Calculated properties

Na9Ca3O4 (space group R-3m) / r2SCAN / magnetic moment per atom: 0.00 Bohr magnetons per atom
Pb2ZnTeO6 (space group R3m) / r2SCAN / magnetic moment per atom: 0.00 Bohr magnetons per atom
Ba2AgO2I2 (space group I4/mmm) / r²SCAN+rVV10 / magnetic moment per atom: 0.00 Bohr magnetons per atom
Rh2FeGa (space group Fm-3m) / r2SCAN / magnetic moment per atom: 1.12 Bohr magnetons per atom
MoReO6 (space group P4/mmm) / r2SCAN / magnetic moment per atom: 0.00 Bohr magnetons per atom
IrSn2 (space group Fm-3m) / r2SCAN / magnetic moment per atom: 0.00 Bohr magnetons per atom
HoAgHgZn (space group F-43m) / r2SCAN (remark: 4f moments left out) / magnetic moment per atom: 0.00 Bohr magnetons per atom
Tl2S (space group P-3m1) / r²SCAN+rVV10 / magnetic moment per atom: 0.00 Bohr magnetons per atom
BaAl2 (space group Fd-3m) / r²SCAN+rVV10 / magnetic moment per atom: 0.00 Bohr magnetons per atom
CaAlSn (space group P3m1) / r2SCAN / magnetic moment per atom: 0.00 Bohr magnetons per atom
Sr4LaRh6P6 (space group Im-3m) / r2SCAN / magnetic moment per atom: 0.00 Bohr magnetons per atom
Re2Be (space group P63/mmc) / r2SCAN / magnetic moment per atom: 0.00 Bohr magnetons per atom